Computed values

RPBE predicts that a single Fe adatom at an A step (with a square microfacet) of Pd(111) (remark: the same calculation in r2SCAN+rVV10 missed its lab check on metal adatoms; the adatom is metastable, as it's lower once it enters or rearranges the surface; the slab's magnetism may be an artefact) has an E_ads(step foot) relative to the gas-phase atom (negative = exothermic) of -4.297 eV.

GGA-PBEsol predicts that a single Ta atom adsorbed at the B step edge (triangular microfacet) of Pt(111) (remark: the same calculation in r2SCAN+rVV10 missed its lab check on metal adatoms; the adatom is metastable, as it's lower once it enters or rearranges the surface) has an E_ads(step foot) relative to the gas-phase atom (negative = exothermic) of -10.042 eV.